Crystal, Space group, Case, Theory, Remark, Result, lab value
BiIO4, #29, "O-site Se (site 2 of 4), 1 of 16 replaced", OFR2, -, computed widest DOS gap near the Fermi level E_F 1.888 eV; computed ε(lowest unoccupied) − ε(highest occupied) 1.888 eV, "undoped BiIO4 (Pca21): optical gap = 3.2 eV (powder, indirect, hydrothermal 24 h, 30 nm crystallites, diffuse reflectance Tauc plot)"
MgCdGe2P4, I-4, "Zn substituting for Cd, 1 in 5", hybrid DFT (HSE06), -, computed widest DOS gap near the Fermi level E_F 2.157 eV; computed ε(lowest unoccupied) − ε(highest occupied) 2.157 eV, -
SrLaPSe, #160, "neutral vacant P site, periodic cell with 28 atoms", hybrid DFT (HSE06), "doubtful: the k-mesh, or the interpolation on it, may be too coarse", computed widest DOS gap near the Fermi level E_F 1.480 eV; total magnetization of the cell 0.250 Bohr magnetons, -
AgAlGeSe4, #82, -, hybrid DFT (HSE06), -, computed widest DOS gap near the Fermi level E_F 2.380 eV; computed ε(lowest unoccupied) − ε(highest occupied) 2.380 eV, AgAlGeSe4 (phase not stated): band gap = 2.02 eV